First-principles data

crystal & symmetry & functional & size of the spin moment μ$_{S}$ per ytterbium atom with spin-orbit interaction, neglecting the 4f moments on samarium [μB] \\
\hline
Se$_{3}$SmYb & Cmcm & r²SCAN+rVV10 & 0.53 \\